| compound | space group | case | functional | remark | result | experimental value |
|---|---|---|---|---|---|---|
| cubic Ti3Nb | Pm-3m, No. 221 | - | GGA-PBEsol | - | density of states N(E) averaged over approximately E_F ± 0.2 eV 1.605 states/eV per atom; Fermi velocity averaged over the Fermi surface 3.367 10⁵ m/s | - |
| Nb | Im-3m | - | r²SCAN | - | density of states N(E) averaged over approximately E_F ± 0.2 eV 1.448 states/eV per atom; Fermi velocity averaged over the Fermi surface 5.855 10⁵ m/s | - |
| tetragonal SnBi | I-4m2, No. 119 | +3.6% (100) biaxial strain | GGA-PBE | - | density of states N(E) averaged over approximately E_F ± 0.2 eV 0.542 states/eV per atom; Fermi velocity averaged over the Fermi surface 11.57 10⁵ m/s; mean in-plane normal stress in the tension-positive convention 0.393 GPa | - |
| Hf5Nb3 | Pm | - | GGA-PBEsol | - | density of states N(E) averaged over approximately E_F ± 0.2 eV 1.131 states/eV per atom | - |
| trigonal NbMoCN | P3m1, No. 156 | +1.2% (0001) biaxial strain | GGA-PBE | - | density of states N(E) averaged over approximately E_F ± 0.2 eV 0.356 states/eV per atom; elastic strain energy 5.809 meV atom⁻¹; mean in-plane normal stress in the tension-positive convention 7.019 GPa | - |
| RhCuAl4 | Cmmm | - | GGA-PBE | - | density of states N(E) averaged over approximately E_F ± 0.2 eV 0.412 states/eV per atom | - |
| B2 TiPt | - | - | r²SCAN | - | density of states N(E) averaged over approximately E_F ± 0.2 eV 1.264 states/eV per atom; Fermi velocity averaged over the Fermi surface 4.215 10⁵ m/s | - |
| TaRuIrCo | Pmmm | - | DFT-LDA | - | density of states N(E) averaged over approximately E_F ± 0.2 eV 0.866 states/eV per atom; Fermi velocity averaged over the Fermi surface 3.862 10⁵ m/s | - |
| monoclinic LiP2VSe6 | C2, No. 5 | - | DFT-LDA | doubtful: the average over energy may be far from the value at the Fermi level itself, and can even change the other way | density of states N(E) averaged over approximately E_F ± 0.2 eV 0.550 states/eV per atom | - |
| hcp Li | P63/mmc | - | SCAN | - | density of states N(E) averaged over approximately E_F ± 0.2 eV 0.456 states/eV per atom; Fermi velocity averaged over the Fermi surface 8.407 10⁵ m/s | - |
| rhombohedral Hf5C2Ge2Sn | R3m, No. 160 | - | GGA-PBEsol | - | density of states N(E) averaged over approximately E_F ± 0.2 eV 0.508 states/eV per atom | - |
| tetragonal Ca2MoFeSi2 | P-4m2, No. 115 | 3 GPa | GGA-PBE | - | density of states N(E) averaged over approximately E_F ± 0.2 eV 0.614 states/eV per atom; spin polarisation near the Fermi level 34.61 %; maximum local spin moment 2.284 Bohr magnetons | - |
| orthorhombic Ta3NbRu4 | Pmmm, No. 47 | 6 GPa | GGA-PBE | - | density of states N(E) averaged over approximately E_F ± 0.2 eV 0.845 states/eV per atom | - |
| trigonal TiAl | P3m1, No. 156 | - | WC | - | density of states N(E) averaged over approximately E_F ± 0.2 eV 0.882 states/eV per atom | - |
| Ta2PdS6 | - | two-dimensional crystal, strained +1% along both in-plane axes | GGA-PBEsol | - | density of states N(E) averaged over approximately E_F ± 0.2 eV 0.155 states/eV per atom; elastic strain energy 2.106 meV atom⁻¹; average in-plane stress (tensile positive) 1.101 N/m | - |
| tetragonal HfTaSi2 | P4/mmm, No. 123 | - | rSCAN | - | density of states N(E) averaged over approximately E_F ± 0.2 eV 0.478 states/eV per atom; Fermi velocity averaged over the Fermi surface 5.359 10⁵ m/s | - |
| W2Ta3 | Fmmm | -1% uniaxial strain along [100] | GGA-PBEsol | - | density of states N(E) averaged over approximately E_F ± 0.2 eV 0.822 states/eV per atom; elastic strain energy 1.481 meV atom⁻¹; tension-positive uniaxial stress -2.594 GPa | - |
| orthorhombic SnSi3C2Ge2 | Pmm2, No. 25 | - | r²SCAN | - | density of states N(E) averaged over approximately E_F ± 0.2 eV 0.251 states/eV per atom | - |
| WNbC | P3m1 | - | WC | - | density of states N(E) averaged over approximately E_F ± 0.2 eV 0.361 states/eV per atom; Fermi velocity averaged over the Fermi surface 6.323 10⁵ m/s | - |
| hexagonal ZrVS4 | P-6m2, No. 187 | in the unit cell of ZrMoS4 | PBE+D3(BJ) | doubtful | density of states N(E) averaged over approximately E_F ± 0.2 eV 0.275 states/eV per atom; spin polarisation near the Fermi level -44.31 % | - |
| HfZrBi2Br2 | - | two-dimensional crystal, strained +1.5% along both in-plane axes | rVV10 | - | density of states N(E) averaged over approximately E_F ± 0.2 eV 0.523 states/eV per atom | - |
| hexagonal NaHgP | P6_3mc, No. 186 | in the unit cell of NaSnP | GGA-PBEsol | - | density of states N(E) averaged over approximately E_F ± 0.2 eV 0.594 states/eV per atom; elastic stiffness constant C11 -6.35 GPa; elastic stiffness constant C12 -8.61 GPa; elastic stiffness constant C13 12.06 GPa; elastic stiffness constant C33 9.50 GPa; elastic stiffness constant C44 -1.07 GPa | - |
| fcc Pd | - | - | r²SCAN | - | density of states N(E) averaged over approximately E_F ± 0.2 eV 2.054 states/eV per atom; Fermi velocity averaged over the Fermi surface 2.901 10⁵ m/s; Voigt–Reuss–Hill shear modulus 42.53 GPa; Hill Young's modulus E_H 118.5 GPa; elastic stiffness constant C11 215.2 GPa; elastic stiffness constant C12 169.9 GPa | shear modulus = 44 GPa (fcc), Young's modulus = 124 GPa (fcc), C11 = 227 GPa (fcc, 300 K), C12 = 176 GPa (cubic, single crystal) |
| Cs2LiInI6 | P4/mmm | at 0.5 GPa | GGA-PBE | doubtful | density of states N(E) averaged over approximately E_F ± 0.2 eV 0.234 states/eV per atom | - |